{"formula": "CrRu2Ir5", "sg": "Fmm2", "xc": "DFT (r2SCAN)", "G-modulus [GPa]": 171, "Young's modulus (Y) [GPa]": 437, "Poisson ratio": 0.28, "D_calc [g/cc]": 18.2, "K [GPa]": 330, "universal elastic anisotropy (A_U)": 0.30}
{"formula": "orthorhombic ZnRh₃Mn₂", "sg": "Cmmm, orthorhombic", "xc": "DFT (r2SCAN)", "G-modulus [GPa]": 77.6, "Young's modulus (Y) [GPa]": 204, "Poisson ratio": 0.31, "D_calc [g/cc]": 9.78, "K [GPa]": 182, "universal elastic anisotropy (A_U)": 1.3}
{"formula": "tetragonal Sn₅La₈As", "sg": "I4̄, tetragonal", "xc": "DFT (r2SCAN)", "G-modulus [GPa]": 26.6, "Young's modulus (Y) [GPa]": 67.6, "Poisson ratio": 0.27, "D_calc [g/cc]": 6.38, "K [GPa]": 49.6, "universal elastic anisotropy (A_U)": 0.23}
{"formula": "rhombohedral Sn₂TeS", "sg": "R3̄m, rhombohedral", "xc": "r2SCAN+rVV10", "G-modulus [GPa]": 31.2, "Young's modulus (Y) [GPa]": 78.2, "Poisson ratio": 0.25, "D_calc [g/cc]": 5.95, "K [GPa]": 52.4, "universal elastic anisotropy (A_U)": 2.0}
{"formula": "orthorhombic Mn₅Si₃", "sg": "Cmmm, orthorhombic", "xc": "DFT (r2SCAN)", "G-modulus [GPa]": 85.3, "Young's modulus (Y) [GPa]": 204, "Poisson ratio": 0.20, "D_calc [g/cc]": 6.20, "K [GPa]": 111, "universal elastic anisotropy (A_U)": 0.54, "measured": "Mn5Si3 (hexagonal, P63/mcm): density = 6.02 g/cm³ (theoretical density)"}
{"formula": "tetragonal HgTl₂SiSe₄", "sg": "I4̄2m, tetragonal", "xc": "r2SCAN+rVV10", "G-modulus [GPa]": 13.1, "Young's modulus (Y) [GPa]": 34.8, "Poisson ratio": 0.32, "D_calc [g/cc]": 7.39, "K [GPa]": 32.3, "universal elastic anisotropy (A_U)": 0.71, "measured": "density = 7.39 g/cm³ (tetragonal, X-ray density)"}
{"formula": "tetragonal MnNbTi", "sg": "I4mm, tetragonal", "xc": "DFT (r2SCAN)", "G-modulus [GPa]": 65.2, "Young's modulus (Y) [GPa]": 174, "Poisson ratio": 0.34, "D_calc [g/cc]": 7.28, "K [GPa]": 179, "universal elastic anisotropy (A_U)": 1.5}
{"formula": "hexagonal Al₅Sr₄", "sg": "P6₃/mmc, hexagonal", "xc": "DFT (r2SCAN)", "G-modulus [GPa]": 25.7, "Young's modulus (Y) [GPa]": 62.5, "Poisson ratio": 0.22, "D_calc [g/cc]": 3.12, "K [GPa]": 36.8, "universal elastic anisotropy (A_U)": 0.10}
{"formula": "monoclinic SnIn₂Cu₂", "sg": "C2/c, monoclinic", "xc": "DFT (r2SCAN)", "G-modulus [GPa]": 28.1, "Young's modulus (Y) [GPa]": 74.5, "Poisson ratio": 0.32, "D_calc [g/cc]": 7.83, "K [GPa]": 69.3, "universal elastic anisotropy (A_U)": 0.78}
{"formula": "Ti5TaN6", "sg": "C2/m", "xc": "DFT (r2SCAN)", "G-modulus [GPa]": 192, "Young's modulus (Y) [GPa]": 475, "Poisson ratio": 0.24, "D_calc [g/cc]": 7.20, "K [GPa]": 303, "universal elastic anisotropy (A_U)": 0.23}
{"formula": "Zr4Re2N", "sg": "Fd-3m", "xc": "DFT (r2SCAN)", "G-modulus [GPa]": 82.9, "Young's modulus (Y) [GPa]": 218, "Poisson ratio": 0.31, "D_calc [g/cc]": 10.4, "K [GPa]": 194, "universal elastic anisotropy (A_U)": 0.00}
{"formula": "tetragonal Pt₅Co", "sg": "P4/mmm, tetragonal", "xc": "DFT (r2SCAN)", "G-modulus [GPa]": 78.9, "Young's modulus (Y) [GPa]": 214, "Poisson ratio": 0.36, "D_calc [g/cc]": 19.5, "K [GPa]": 253, "universal elastic anisotropy (A_U)": 0.85}